Compound & Symmetry & System & Functional & Remark & Result \\
\hline
bare Si(001)-2×1 surface & - & reaction SiH2Cl2(g) → SiHCl2* + H* (dissociative adsorption) at facing atoms of two dimer rows (bare Si and bare Si), surface cell area 2.36 nm² & rev-vdW-DF2//r2SCAN+rVV10 & r2SCAN+rVV10 missed its lab check on barriers; a state with two lone dangling bonds may have a lower, spin-polarized form & transition-state energy relative to the adsorbed state 0.07 eV; E_TS − E(separated reactants) -0.29 eV; energy barrier of the reverse step 1.49 eV; ΔE‡_overall, largest rise from any state to a subsequent one 0.07 eV \\
bare anatase TiO2(101) & - & ordered monolayer of the thiol C12H10S (R-SH → RS* + H*, R = biphenyl-4-yl, H* on a surface anion) & BEEF-vdW on rev-vdW-DF2 geometries & not checked against measurements; a small difference, which magnifies errors; at one density or more, protons moved, so the layer isn't quite the equation's product & differential reaction energy per molecule from 2.58 to 3.45 molecules/nm² (negative = favorable) -0.9 eV; differential reaction energy per molecule from 3.45 to 5.17 molecules/nm² (negative = favorable) 1.4 eV \\
HZO & Pc, No. 7 & H interstitial, polar orthorhombic phase, Hf and Zr in alternate (001) planes, charge 0, spin 1/2, about C1 symmetry, nucleus: Hf with 7 O at 2.04 to 2.31 Å and 1 H at 2.41 Å, 3.37 Å from the atom with the most spin & HSE06 hybrid DFT & hardly checked against measurements for such a metal; this charge is never the stable one; the isotropic part lacks core polarization & smallest-magnitude principal value of the ¹⁷⁷Hf hyperfine tensor -7.43 MHz; ¹⁷⁷Hf HFC principal value A_ii (second largest in magnitude) -10.3 MHz; ¹⁷⁷Hf HFC principal value A_ii (greatest in magnitude) -11.5 MHz \\
clean Mo(110) & - & N atom (in C8H24N4Ta; bonded to 2 C and Ta, and to Mo of the surface; one of 3 alike) of the adsorbed product of the step Ta(NMe2)5 → Ta(NMe2)4* + NMe2*, areal coverage of 0.89 per square nanometer & RPBE ΔSCF on r2SCAN+rVV10 geometries & its lab check passed, but had no case like this; the product may have lower forms & nitrogen 1s electron binding energy below the Fermi level after calibration against a single experimental peak 399.19 eV \\
O vacancy with added 2 H near the interface of HfO2 on Si(001) & - & 0.3 Å into the amorphous HfO2 from interface 1, the upper (001) face of Si against HfO2 & HSE06 hybrid DFT & one site in one model; the defect moves or rebonds away from this site; a nearby site is lower; the passivant doesn't stay bonded at the defect; its depth differs with its charge; not checked against measurements & binding energy (positive if bound) relative to 2 separate atoms of interstitial H 6.9 Å into the amorphous HfO2 (Fermi level at the VBM of Si) 0.13 eV; binding energy (positive if bound) relative to 2 separate atoms of interstitial H 6.9 Å into the amorphous HfO2 (Fermi level at mid-gap of Si) 0.13 eV \\
amorphous gallium zinc oxide with an atomic Ga:Zn ratio of 1:5 & - & O atom (neighbours Zn at 1.96 Å (which has 4 O), Zn at 2.03 Å (4 O), Zn at 2.05 Å (4 O), Zn at 2.10 Å (4 O)), melt-quench model no. 2, without defects & r2SCAN ΔSCF & not checked against measurements; a learned potential made the glass & O 1s core-level binding energy shift relative to the O average in the defect-free film -0.20 eV \\
aqueous conversion of [Co(C2H4NO2)2(H2O)2] (octahedral, quartet, ligand bound by 2 amine N and 2 carboxyl O) to [Co(C2H4NO2)2(H2O)3] (octahedral, quartet, ligand bound by 2 amine N and 1 carboxyl O) & - & balanced by liquid water; ligand, in any protonation state: glycinate & r2SCAN-D4/SMD//B3LYP-D4 with no outer waters & not checked against measurements & standard Gibbs energy change (ΔG°, 25 °C) 24.9 kJ mol⁻¹ \\
gas-phase reaction GaMe2(NEtMe) → GaMe2 + NEtMe & - & - & a collision-limit estimate on r2SCAN-D4//PBE0-D3(BJ) & not checked against measurements & upper-limit estimate of log10(k_∞ / s⁻¹) at T = 200 °C -14.3; upper-limit estimate of log10(k_∞ / s⁻¹) at T = 300 °C -8.4; upper-limit estimate of log10(k_∞ / s⁻¹) at T = 400 °C -4.3 \\
clean Cu(111) & - & reaction Mo(MeCp)(CO)2(NO) → C8H6MoNO3* + H* (by C-H scission; Mo(MeCp)(CO)2(NO) = dicarbonyl(methylcyclopentadienyl)(nitrosyl)molybdenum), 0.88 nm² surface unit cell & r2SCAN+rVV10 & - & Bader partial charge on the reacting Cu atom in the transition-state structure 0.18 e; Bader partial charge on the reacting C atom in the transition-state structure -0.33 e; Bader partial charge on the reacting H atom in the transition-state structure -0.10 e \\
gas-phase dissociation Si(nPr)Cl3⁺ → SiCl3⁺ + nPr & - & - & ωB97M-V//ωB97X-D3(BJ) & not checked against measurements & dissociation energy (T = 0 K) 1.66 eV \\
reaction star-C4* → CCC* + C* on Al/Co-terminated CoAl(110) & - & star-C4: three bare carbon atoms around a fourth & r2SCAN+rVV10//rev-vdW-DF2 & not checked against measurements; the energy of spin polarization is rev-vdW-DF2's; the program warned about an electronic state; the slab's lower magnetic state isn't used & reaction energy for separately adsorbed reactants and products -1.31 eV \\
Si40O40N18C10H14 model of amorphous SiOCN with 11 at.% hydrogen & - & one HCl molecule & transition-state theory on r2SCAN+rVV10 & not checked against measurements; the glass is a bond-switching model; for the intact gas, which may also react with the glass; uncertain by an order of magnitude or more; a real film may be far more permeable & log₁₀[P/(mol m⁻¹ s⁻¹ Pa⁻¹)] for the dilute gas at 200 °C, 5-cell median -27.4; log₁₀[P/(mol m⁻¹ s⁻¹ Pa⁻¹)] for the dilute gas at 400 °C, 5-cell median -23.8 \\
germanium & - & complex of substitutional N and substitutional P, at the measured lattice, charge 0, atom: N with 3 Ge at 1.94 Å, part of the defect & r2SCAN ΔSCF & such values missed their lab check; one k-point can split like atoms by about 0.3 eV & N 1s XPS chemical shift vs. N on the Ge site (q = -1) 0.31 eV; initial-state component of the N 1s XPS chemical shift, referenced to nitrogen substituting for germanium in the -1 charge state 0.22 eV; core-hole screening contribution to the N 1s binding-energy shift with respect to substitutional N_Ge with charge -1 0.09 eV \\
the reaction IrCl(CO)3(g) + SiH3CH3(g) → IrSi(s) + 3 CO(g) + H2(g) + CH3(g) + HCl(g) & - & - & ωB97M(2) with measured sublimation enthalpies and rev-vdW-DF2's formation energy of the solid & the same calculation in ωB97M-V missed its lab check & 298 K reaction enthalpy 2.43 eV \\
N interstitial at the Σ3 (111)[1-10] symmetric tilt grain boundary in CsCl-type RhAl & - & area per solute atom of 0.61 nm² & DFT (PBEsol) & not checked against measurements; the fracture surfaces are metastable & free-surface minus interface segregation energy per solute atom (Rice-Wang, negative = embrittling), with the most stable site on either fracture surface -1.46 eV \\
a-In–Ga–Zn–O with cation ratio In:Ga:Zn = 4:1:1 & - & O atom (bonded to 4 In; 3.02 Å from the defect) at an O vacancy holding two H (charge +2; as one H on metal and a hydroxyl; the missing O was bonded to 4 In; nearest metals In at 2.1 Å, In at 2.2 Å, In at 2.3 Å, In at 2.7 Å and In at 3.6 Å) & r2SCAN meta-GGA & such values missed their lab check; a learned potential made the glass; includes a lasting rearrangement of the glass & ¹⁷O quadrupole coupling constant (C_Q) 1.06 MHz; EFG asymmetry parameter η 0.80 \\
adsorbed CH3CH2CH2CH on Co/Si-terminated CoSi(100) & - & - & rev-vdW-DF2 & this method missed its lab check & E_f (vs. CH4(g), H2(g)) 2.35 eV \\
NiSi2 & Fm-3m & interstitial Cu & r2SCAN + defect scattering theory & not checked against measurements; the real crystal may never be dilute in its defects; may not be converged with the cell's size & dρ_0/dc (c → 0) 3.87 μΩ cm per at.% \\
a C dangling bond (backed by three Si, a C adatom over a second-layer C) with N in place of the C near the interface of SiO2 on the polar faces of 4H-SiC & - & 0.4 Å into the amorphous SiO2 from interface 1, the Si face, (0001), of 4H-SiC against SiO2 & HSE06 hybrid DFT & one site in one model; one charge is only metastable; includes a wider rearrangement of the stack; this method missed its lab check & E(-1/-2) − E_V in terms of the 4H-SiC valence band edge 3.22 eV \\
an isolated pair of neutral F and Pb atoms & - & lowest electronic state found, classical scattering by the repulsive part of the potential, by centre-of-mass energy & scalar-relativistic PBE0 & not checked against measurements & cross section for momentum transfer at an energy of 100 eV 3.51 Å²; cross section for momentum transfer at an energy of 300 eV 2.14 Å²; cross section for momentum transfer at an energy of 1000 eV 1.10 Å²; cross section for momentum transfer at an energy of 3000 eV 0.535 Å² \\
gaseous ZrCp2Me2 & - & - & PBE0-D3(BJ) & - & min. d(Zr-C) (central atom–ligand) 2.268 Å; longest zirconium-carbon distance from centre to ligand 2.544 Å; IAO charge on the central Zr 1.31 e; Q_Bader of the central Zr 2.10 e \\
oxygen vacancy in amorphous In–Ga–O (In:Ga = 1:2) & - & 180-atom supercell, sample 1, E_F at the CBM, referenced to ½O2 & r2SCAN meta-GGA & a learned potential made the glass; not checked against measurements & formation energy E^f[X^q] of the lowest-energy site, q = 0 2.82 eV \\
F-covered amorphous HfO2 (6.7 F atoms/nm²) & - & reaction Hf(HCOO)* + 3 F* → Hf vacancy + HfF3(HCOO)(g) at a top Hf atom (originally bonded to 5 F and 1 O), surface unit cell of 1.19 nm² & r2SCAN+rVV10 & not checked against measurements; one patch of a glass that a learned potential made; the surface is metastable, as it has a lower form & E_des(etch product) 4.69 eV \\
IGZO & P2/m, No. 10 & complex of a substitutional Sn impurity at the Ga site and an O-site vacancy, ordered cation arrangement, at the O site with 2 Ga and 2 Zn nearest neighbours, mean distance 1.99 Å, net magnetization 0 μB in charge state +3 and 1 μB in charge state +2, metastable structure in charge state +3 & HSE06 hybrid DFT & one charge is never the lowest (negative U); the pair isn't bound at some charges; from an extrapolated curve; such barriers missed their lab check, and real ones can be far lower & classical activation energy for electron capture at charge +3, from the CC diagram 0.09 eV \\
bulk crystalline CaF2 & Fm-3m & etch reaction CaF2(s) + 2 NH3(g) → CaF2(NH3)2(g) & r2SCAN+rVV10 & - & net reaction energy per atom removed 2.75 eV \\
OH-terminated amorphous SiO2 (4.1 OH nm⁻²) & - & reaction [C4H7O2]* + MoO2Cl2 → Cl* + [C4H7O2]MoO2Cl at a full inhibitor layer of butanoic acid (bound by nPrCOOH + OH* → C4H7O2* + H2O; 3.4 per nm²), less one molecule per cell,, 10 Pa gas pressure, 1.45 nm² cell & transition-state theory on HSE06-D3(BJ)//r2SCAN+rVV10 & not checked against measurements; from a constrained structure, not a true saddle; one patch of a glass that a learned potential made; the slab has a lower form; with estimated vibrations & base-10 logarithm of the unimolecular rate constant from the adsorbed state in s⁻¹ at 400 °C 1.5 \\
solid Cu(C14H28N3OS)2 (C14H28N3OS has SMILES CC(C)N(C(=O)N=C([S-])N(C(C)C)C(C)C)C(C)C) & - & molecular crystal, SG P-1, 1 f.u./primitive cell & rev-vdW-DF2 & this method missed its lab check on differences between like compounds; melting and decomposition are ignored; this method overstates metal-organics' vapor pressures, on average over tenfold; a very soft mode may overstate the entropy and pressure; this functional's sublimation energies depend on the pseudopotentials & log10 of the vapor pressure in Pa at 25 °C -13.6; log10 of the vapor pressure in Pa at 200 °C -0.3; log10 of the vapor pressure in Pa at 250 °C 1.8; log10 of the vapor pressure in Pa at 300 °C 3.6; sublimation point at 1 Torr 531 K \\
tetragonal lead titanium oxide & - & substitutional Ru impurity at the Ti site & DD-RSH-CAM & - & ZPL position for hole capture by a center of charge -1 2.20 eV; Franck–Condon shift for hole capture at charge -1 1.03 eV; mean energy of the phonons coupled to hole capture by a centre of charge -1 72 meV; classical activation energy for non-radiative capture of a hole by the defect with charge -1 0.33 eV; luminescence band maximum for radiative capture of a hole by the defect with charge -1 1.17 eV; PL band width W(300 K) for hole capture by the -1 state 0.68 eV \\
Ga-substituted wurtzite AlN (16.7% cation-site substitution) & - & 0 GPa, Al40Ga8N48 quasirandom supercell, single configuration & r2SCAN+rVV10 & - & cell length a 3.115 Å; c 5.012 Å \\
an O vacancy near the interface of amorphous HfO2 on amorphous InGa3Zn2O8 & - & 5.0 Å into the amorphous InGa3Zn2O8 from interface 2, at a site bonded to 2 Ga + 1 In & HISS & one site in one model; shallow levels aren't counted; a nearby site is lower; a lower state of another sort isn't counted; includes a wider rearrangement of the stack; a lower structure may be missing & stable defect charge from VBM to CBM of amorphous InGa3Zn2O8 2 e \\
amorphous indium gallium oxide with an atomic In:Ga ratio of 1:5 & - & O atom (neighbours Ga at 1.80 Å (which has 3 O), Ga at 1.91 Å (5 O), In at 2.28 Å (6 O); 2.0 Å from the defect) at an O vacancy (charge +1; the missing O was bonded to 3 Ga; nearest metals Ga at 1.7 Å, Ga at 1.9 Å, Ga at 2.2 Å, Ga at 3.4 Å and Ga at 3.5 Å) & HSE06 on r2SCAN geometries & a learned potential made the glass; this form is never the stable one in HSE06 & s-orbital spin population in the atom's PAW sphere 0.005 electrons; p-orbital spin population in the atom's PAW sphere 0.064 electrons \\
surface reaction CCCHCHCC_ads → CCCHCCC_ads + H_ads on IrAl(110), Al/Ir termination & - & - & r2SCAN+rVV10//rev-vdW-DF2 & the same calculation in rev-vdW-DF2 missed its lab check; a much lower path may exist & activation energy (E_a) relative to the adsorbed reactant state 2.16 eV \\